- amorphous InGaZnO₄ with a low mass density of 5.24 g cm⁻³, O atom (bonded to 1 Ga and 2 Zn; 2.98 Å from the defect) at an O vacancy holding one H (charge -1; as H on metal; the missing O was bonded to 2 Ga and 1 Zn; nearest metals Ga at 1.7 Å, Ga at 1.8 Å, Zn at 3.1 Å, Zn at 3.3 Å and In at 3.4 Å): LAK on r2SCAN geometries (remark: such values missed their lab check; a learned potential made the glass; metals trap two of the electrons, and in HSE06 such forms are almost never as stable as charge +1) C_Q(¹⁷O) 4.34 MHz
- polar orthorhombic (Pca21) ZrO₂, (001) film, biaxial in-plane strain of +1%: PBEsol (remark: not checked against measurements) ⟨ε^S⟩, static relative permittivity 27.6, static dielectric constant normal to the film at fixed strain 28.3, direction-averaged optical permittivity 5.52, clamped static relative permittivity along a (long axis) 23.4, static relative permittivity εr along the b axis at constant strain 31.0, static dielectric constant parallel to the polarization axis c at constant strain 28.3
- pristine CoSi₂(111) terminated by a complete Si–Co–Si triple layer, C atom (bonded to O and 2 C, and to Si of the surface) of intact adsorbed hexafluoroacetylacetone (enol), coverage = 0.91/nm2: PBEsol ΔSCF on r2SCAN+rVV10 geometries (remark: not checked against measurements) core-level C 1s binding-energy shift (relative to C bonded to O and 2 C in gaseous Hhfac, 1.31, 1.36 and 1.52 Å from its heavy neighbours, after adding the adsorbate-free surface's work function) -3.39 eV
- amorphous Ga-Zn oxide (Ga:Zn = 1:2), Zn atom (bonded to 4 O; 3.61 Å from the defect) at interstitial H (charge -1; as a hydroxyl; nearest metals Zn at 2.5 Å, Zn at 2.7 Å, Zn at 2.8 Å, Ga at 2.9 Å and Ga at 3.0 Å): LAK on r2SCAN geometries (remark: such values missed their lab check; a learned potential made the glass; it may ionize in a larger cell; metals trap two of the electrons, and in HSE06 such forms are almost never as stable as charge +1) zinc-67 quadrupolar coupling C_Q -17.9 MHz
- one Pd atom filling a single Al vacancy 4.2 Å beneath the Al/Ni-terminated (110) facet of NiAl: RPBE on rescaled rev-vdW-DF2 geometries (remark: the same calculation in rev-vdW-DF2 missed its lab check on pure metals) Pd-for-Al substitution energy vs. solid palladium and aluminum 0.77 eV
- O vacancy with added NH near the interface of amorphous Al₂O₃ on amorphous InGa₃Zn₂O₈, 0.3 Å into the a-InGa₃Zn₂O₈ from interface 1: TASK (remark: one site in one model; one charge is only metastable; the glass itself may hold the carrier; the passivant doesn't stay bonded at the defect; the same calculation in HSE06 missed its lab check) (+2/+1) charge transition level above the a-InGa₃Zn₂O₈ VBM -0.19 eV
- bimolecular gas-phase insertion step SiH₂ + ZrCl₄ → Zr(SiH₂Cl)Cl₃: PBE0-D3(BJ)//ωB97X-D3(BJ) (remark: the same calculation in ωB97M-V missed its lab check on transition metals' reaction enthalpies; the bond is only partly broken in the product) reaction enthalpy ΔHr (298 K) -147.2 kJ mol⁻¹
- Ti→Al substitution (Ti in place of Al) at the Σ3 (111)[1-10] symmetric tilt GB in CsCl-structure IrAl, solute at its minimum-energy site, area per solute 0.62 nm²: r2SCAN shortest Ti-Ir distance from the solute 2.76 angstrom, shortest Ti-Al distance from the solute 3.13 angstrom, Bader charge of the titanium solute 1.63 e, site volume of the Ti solute from Voronoi tessellation 17.4 Å^3